First-principles data

ScInAlN3 (space group P3m1), Pb replacing In (Pb_{In}) (site 1 of 2), 1 in every 6 substituted | r²SCAN | unit-cell edge length a: 3.402 Å | unit cell dimension c: 16.32 Å | average of the 4 shortest interatomic distances from the doping site: 2.267 Å | lattice volume change on a per-atom basis: 1.232 %
RbCl2 (space group P-1) | GGA-PBEsol | unit-cell edge length a: 4.538 Å | b-axis lattice constant: 4.605 Å | unit cell dimension c: 10.23 Å | crystallographic density Dx: 2.492 g/cm^3 | mean nearest-neighbor separation: 2.704 Å | average distance from Rb to its 7 nearest neighbors: 3.310 Å
KNaPb2Br6 (space group R3), Sb substituting for Pb (site 1 of 2), 1 in 6 | r²SCAN | unit-cell edge length a: 7.721 Å | unit cell dimension c: 20.94 Å | average of the 6 shortest interatomic distances from the doping site: 2.980 Å | lattice volume change on a per-atom basis: -0.155 %
TaSi2 (tantalum disilicide) (space group P3_212), In replacing Si (In_{Si}), 1 in every 18 substituted | r²SCAN | unit-cell edge length a: 4.818 Å | unit cell dimension c: 6.615 Å | average of the 14 shortest interatomic distances from the doping site: 2.912 Å | lattice volume change on a per-atom basis: 2.457 %
MgTi4InC2 (space group P-6m2), Pb replacing Mg (Pb_{Mg}), 1 in every 4 substituted | r²SCAN | unit-cell edge length a: 3.122 Å | unit cell dimension c: 14.39 Å | average of the 12 shortest interatomic distances from the doping site: 3.118 Å | lattice volume change on a per-atom basis: -0.578 %
Mn2Cr3AlSe8 (space group R-3m) | r²SCAN | unit-cell edge length a: 7.559 Å | unit cell dimension c: 18.41 Å
VSn2S6 (space group R-3) | r2SCAN+D3(BJ) | unit-cell edge length a: 6.227 Å | unit cell dimension c: 17.16 Å | crystallographic density Dx: 4.156 g/cm^3 | mean nearest-neighbor separation: 2.423 Å | average layer-to-layer distance: 5.719 Å
Sc3Cu2Al7 (space group C2/m) | r²SCAN | unit-cell edge length a: 9.197 Å | b-axis lattice constant: 5.307 Å | unit cell dimension c: 8.790 Å
Ag3P11 (space group Cm), Au replacing Ag (Au_{Ag}) (site 3 of 3), 1 in every 6 substituted | r²SCAN | unit-cell edge length a: 13.04 Å | b-axis lattice constant: 7.562 Å | unit cell dimension c: 6.614 Å | average of the 4 shortest interatomic distances from the doping site: 2.470 Å | lattice volume change on a per-atom basis: -0.903 %
VPt3 (space group Pm-3m), Sn replacing Pt (Sn_{Pt}), 1 in every 24 substituted | r²SCAN | unit-cell edge length a: 3.916 Å | average of the 12 shortest interatomic distances from the doping site: 2.805 Å | lattice volume change on a per-atom basis: 1.316 %
LaBrI2 (space group P2_1/m) | HSE | unit-cell edge length a: 8.328 Å | b-axis lattice constant: 4.617 Å | unit cell dimension c: 8.586 Å | crystallographic density Dx: 5.292 g/cm^3 | mean nearest-neighbor separation: 3.197 Å | angle β between the conventional lattice vectors a and c: 116.0 deg
4H-niobium diselenide, Si replacing Se (Si_{Se}) (site 4 of 4), doped with 3.12% silicon | r2SCAN+D3(BJ) | unit-cell edge length a: 3.482 Å | unit cell dimension c: 25.28 Å | average of the 3 shortest interatomic distances from the doping site: 2.499 Å | lattice volume change on a per-atom basis: 1.076 %